DFT results

PbZrO₃ (P2₁/c, no. 14) was studied in LDA, where its calculated widest gap near the Fermi level equals 2.878 eV and its calculated gap between filled and empty levels equals 2.878 eV.

Within r2SCAN, substitutional carbon on the nitrogen site in In₃NAsSb (Imm2, no. 44) (substituted fraction x = 1/5) is found to have a density of states within about 0.4 eV of the Fermi level of 0.199 states/eV per atom.

Within BLYP, Pt substituting for In in D019 Ti3In (P63/mmc) (1 in 6) is found to have a density of states within about 0.4 eV of the Fermi level of 1.384 states/eV per atom.

A neutral platinum antisite on the sulfur site (site 1 of 4) in a sheet of SnPt₃S₈ (36-site supercell, all Δμ = 0 relative to the elemental phases) was studied in r2SCAN+SOC (remark: doubtful: it includes the strain energy of another functional's geometry), where its formation energy equals 2.3 eV.

Within r2SCAN, substitutional tantalum on the vanadium site in alpha-Sr₂VO₄ (I4/mmm, no. 139) (substituted fraction x = 1/5) is found to have a lattice constant a of 3.850 Å, a lattice constant c of 12.71 Å, a mean distance from the doped site to its 6 nearest neighbours of 1.971 Å and a change in volume per atom of 2.971 %.

Within LDA, a neutral Sn vacancy (site 2 of 2) in MgSnO2 (Fmm2) (36-atom cell) is found to have a net spin moment of the cell of 0.007 μB and a largest spin moment on one atom of 0.001 μB.

Y₂I₃ (C2/m, no. 12) was studied in r2SCAN+D3(BJ), where its lattice constant a equals 18.74 Å, its lattice constant b equals 4.069 Å and its lattice constant c equals 10.92 Å.

A freestanding sheet of CaPb₂O₂Cl₂ (C2/m, no. 12) (1 monolayer) was studied in r2SCAN+rVV10, where its electron effective mass equals 0.44 m_e.

Substitutional iron on the platinum site in IrPtCuAl (F4̄3m, no. 216) (substituted fraction x = 1/8) was studied in r2SCAN+rVV10, where its substitution energy equals 1.3 eV.

Within PET-OMat-S (machine-learned potential), Ni3Au2Zn3 (P-4m2) is found to have a bulk modulus of 140 GPa.

Within r2SCAN+rVV10, a neutral O vacancy (site 4 of 5) in MgCdZn3O5 (Cm) (30-atom cell) is found to have a calculated widest gap near the Fermi level of 1.986 eV and a calculated gap between filled and empty levels of 1.986 eV.

Within r2SCAN, a BaV₂O₆(010) slab (P2₁/c, no. 14) (film 7.9 angstroms in thickness) is found to have a mean distance to the nearest neighbour of 1.806 Å, a distance between the film's outermost nuclei of 7.480 Å and a shortest distance between two atoms of 1.630 Å.

Within r2SCAN, a neutral Au-on-Al antisite in Zr3Pt2AuAl3 (P31m) (54-atom cell) is found to have a mean outward shift of the defect site's first shell of neighbours of 0.163 Å and a largest shift of a host atom of 0.182 Å.

Substitutional palladium on the platinum site in Hf₅Co₂Pt (Fmmm, no. 69) (substituted fraction x = 1/4) was studied in HSE12s, where its density of states within about 0.4 eV of the Fermi level equals 0.798 states/eV per atom.

Within OFR2, TiMoS₂SeTe (Pm, no. 6) (remark: doubtful: it includes the strain energy of another functional's geometry) is found to have an energy of mixing from Mo2S2SeTe and Ti2S2SeTe in the Pm structure of 39.63 meV/atom.

Substitutional indium on the scandium site in RbScGeBr₆ (P312, no. 149) (substituted fraction x = 1/6) was studied in r2SCAN, where its lattice constant a equals 7.088 Å, its lattice constant c equals 7.605 Å, its mean distance from the doped site to its 6 nearest neighbours equals 2.698 Å and its change in volume per atom equals 0.298 %.

PdNiCuIn₂ (P3m1, no. 156) was studied in r2SCAN, where its calculated band gap equals 0.0 eV.

Within HISS, a (110)-oriented slab of Ti₆C₅ (~9 Å thick, outermost Ti replaced by Hf) is found to have a work function of 2.4 eV.

Within HSE06, substitutional indium on the aluminum site in V₂Rh₉Al (P4/mmm, no. 123) (substituted fraction x = 1/4) is found to have a substitution energy of 1.4 eV.

a CsHSe(112̄0) slab (R3m, no. 160) (film 16.8 angstroms in thickness) was studied in WC (remark: doubtful: it includes the strain energy of another functional's geometry), where its surface energy equals 0.1 J/m2.

Within r2SCAN-L, La₂Ag₂O₅ (C2/m, no. 12) is found to have a density of states within about 0.4 eV of the Fermi level of 0.222 states/eV per atom.

K₂MoOF₅ (I4mm, no. 107) was studied in r2SCAN, where its volume equals 16 Å³/atom.

CsRbCa₂H₆ (Fm3̄m, no. 225) was studied in RPA@r2SCAN, where its formation energy equals -0.5 eV/atom.

AuSb (Fm3̄m, no. 225) was studied in PET-MAD-S 1.6 (machine-learned potential), where its volume equals 23 Å³/atom.

A neutral Sn vacancy (site 2 of 5) in Sn5S6Se4 (P3m1) (45-atom cell, from the pure elements) was studied in r2SCAN (remark: doubtful: it includes the strain energy of another functional's geometry), where its formation energy equals 3.0 eV.

Cd₄ZnSTe₄ (R3m, no. 160) was studied in PET-OMAD-S (machine-learned potential), where its bulk modulus equals 44 GPa.

Within LDA, a TlIO₄(001) slab (I4₁/a, no. 88) (film 12.6 angstroms in thickness) (remark: doubtful: it includes the strain energy of another functional's geometry) is found to have a surface energy of 0.4 J/m2.

Y substituting for Ba in BaC2 (C2/c) (1 in 8) was studied in PBEsol (remark: doubtful: the cell isn't fully relaxed), where its substitution energy equals -0.6 eV.

Li substituting for Ti in tetragonal PbTiO3 (P4mm) (1 in 6) was studied in PET-OMAD-S+D3(BJ) (machine-learned potential) (remark: doubtful: it relaxed to a cell whose proportions differ from the given one's by over 8%), where its substitution energy equals 7.6 eV.

a Sc₃Cu₂(110) slab (P4/mmm, no. 123) (film 9.1 angstroms in thickness) was studied in PET-OMat-S (machine-learned potential), where its surface energy equals 1.1 J/m2.

Within PET-MAD-S 1.6+D3(BJ) (machine-learned potential), a CaMg₅P₄(112̄0) slab (P3̄m1, no. 164) (film 8.4 angstroms in thickness) is found to have a surface energy of 1.2 J/m2.

Within PET-OMat-S (machine-learned potential), In₂Ga₂Al₂PN₅ (C2, no. 5) is found to have a shear modulus (Hill average) of 70.80 GPa, a Young's modulus (Hill average) of 180.3 GPa, a highest zone-centre vibration of the computed cell of 658.4 cm⁻¹, an energy of mixing from InGaAlN3 and InGaAlP3 in the Pmm2 structure of 105.4 meV/atom, a Poisson's ratio (Hill average) of 0.274 and a Vickers hardness (empirical estimate) of 10.69 GPa.